At the MACE-MPA-0 (machine-learned potential) level, HfTiAu in P4/nmm, tetragonal shows a lowest zone-centre optic mode frequency (negative when imaginary) of 62.93 cm-1. At the mBEEF level, SrBi$_2$S$_6$ in P$\bar{3}$1m, trigonal (+2% [1$\bar{1}$00] uniaxial strain, lateral dimensions fixed) shows a total energy per atom referenced to zero strain of 2.190 meV atom⁻¹ and an applied uniaxial stress (σ > 0 for tension) of 1.382 GPa. According to evGW0@PBEsol, CsPdO6Br in P312 has a theoretical direct band gap of 3.358 eV. At the DFT (PBEsol) level, MgTeO$_4$ in I$\bar{4}$, tetragonal shows a low-frequency dielectric constant of 4.